- UFeGa [P-62m], +1.6% uniaxial strain along [0001]: GGA-PBEsol density of states within about 0.2 eV of the Fermi energy 1.685 states/eV per atom, near-EF spin polarization 29.59 %, largest local spin magnetic moment μ_spin 0.737 μB, elastic strain energy 1.954 meV/atom, uniaxial stress (tension positive) 2.127 GPa
- Cu8Sn [I4/mmm, tetragonal]: MS1 density of states within about 0.2 eV of the Fermi energy 0.292 states/eV per atom
- HfTiAsB [P6_3mc, hexagonal], fixed HfTiAsP cell: HSEsol density of states within about 0.2 eV of the Fermi energy 0.278 states/eV per atom
- Rh3MnAs4 [Pm]: LDA density of states within about 0.2 eV of the Fermi energy 0.561 states/eV per atom, near-EF spin polarization -8.19 %, largest local spin magnetic moment μ_spin 1.543 μB